Calculated properties

PBEsol on r2SCAN geometries run on In on W's site in amorphous WSi2, mean over sites (remark: not checked against measurements; a learned potential made the glass; some hops differ from the host atom's; only 1 site gave a value; sites were chosen for an easy hop of the host's atom) finished: vacancy-mechanism activation energy referenced to W self-diffusion, ΔE_m − E_b with E_b positive for attraction = -2.29 eV
r2SCAN run on W-site Ti in amorphous Ni₅₅W₄₅, avg. over sites (remark: this method missed its lab check; a learned potential made the glass; only 1 site gave a value; sites were chosen for an easy hop of the host's atom) finished: vacancy-mechanism activation energy referenced to W self-diffusion, ΔE_m − E_b with E_b positive for attraction = -0.71 eV